isolated system of one neutral phosphorus atom and one neutral technetium atom, lowest-energy state found, with respect to the isolated atoms; scalar-relativistic ωB97M-V (remark: not checked against measurements); energy relative to the separated atoms at R = 0.5 Å: 1203.4 eV; energy relative to the separated atoms at R = 0.6 Å: 689.3 eV; energy relative to the separated atoms at R = 0.7 Å: 421.5 eV; energy relative to the separated atoms at R = 0.8 Å: 265.4 eV; energy relative to the separated atoms at R = 0.9 Å: 166.8 eV; energy relative to the separated atoms at R = 1 Å: 103.0 eV
(0001)-oriented wurtzite Al0.67Sc0.33N between shorted (110)-oriented rhodium electrodes, sharp-interface monodomain model, 8 cation planes, ordered supercell with zigzag minority-cation chains, Rh (fcc, Fm-3m) strained to the film's in-plane cell; r2SCAN+rVV10 (remark: not checked against measurements; the electrode is strained by up to 5.0%); zero-field OOP polarization of the mid-film geometry (layered-hexagonal ref.): 99.8 μC cm⁻²; electric displacement field at the center of the film: 97.0 μC cm⁻²; out-of-plane strain at the film center relative to bulk with the same in-plane lattice parameters: -0.6 %